Computed values

## CHfNZr (P2/m), P2/m-ordered, unlike-pair fraction 25%
PW91 results
average DOS within approximately ±0.4 eV of the Fermi level: 0.241 states/eV per atom

## TiReS2Se2 (P3m1)
rVV10 results
remark: doubtful
average DOS within approximately ±0.4 eV of the Fermi level: 0.579 states/eV per atom
spin polarization ratio near the Fermi energy: 8.76 %

## Al3S4 (Fd-3m), +2.25% shear strain between [001] and [110]
vdW-DF-C09 results
average DOS within approximately ±0.4 eV of the Fermi level: 0.233 states/eV per atom
E_strained − E_unstrained: 0.811 meV/atom
shear stress τ: 0.595 GPa

## Si7C4Ge3 (R3m)
DFT-LDA results
average DOS within approximately ±0.4 eV of the Fermi level: 0.239 states/eV per atom

## CdP2 (cadmium diphosphide) (Pa-3)
DFT (PBE) results
average DOS within approximately ±0.4 eV of the Fermi level: 0.488 states/eV per atom
ΔE relative to P43212: 327.7 meV/atom

## MoPt2Si3 (Pmc2_1), uniaxial [001] strain of -1%
DFT (PBEsol) results
average DOS within approximately ±0.4 eV of the Fermi level: 0.205 states/eV per atom
E_strained − E_unstrained: 1.558 meV/atom
uniaxial stress (tension positive): -3.307 GPa

## S3Se3Sn4Te2 (P3m1), fixed Mo4S3Se3Te2 cell
optB88-vdW results
average DOS within approximately ±0.4 eV of the Fermi level: 0.454 states/eV per atom

## CoTe (cobalt monotelluride) (P6_3/mmc)
r2SCAN meta-GGA results
average DOS within approximately ±0.4 eV of the Fermi level: 0.762 states/eV per atom

## Al4C5Zr2 (R-3m), (0001) plane strained biaxially by +1.5%
TPSS results
average DOS within approximately ±0.4 eV of the Fermi level: 0.170 states/eV per atom

## Al10MoW (P312), under +6.75% shear between [11-20] and [1-100]
r2SCAN meta-GGA results
average DOS within approximately ±0.4 eV of the Fermi level: 0.193 states/eV per atom

## Cs2ScTa2O8 (P4/mmm)
DFT (PBE) results
remark: doubtful
average DOS within approximately ±0.4 eV of the Fermi level: 0.384 states/eV per atom

## CaCo4O8 (R-3m), +2% [0001] uniaxial strain, lateral dimensions fixed
DFT (PBE) results
remark: doubtful
average DOS within approximately ±0.4 eV of the Fermi level: 0.560 states/eV per atom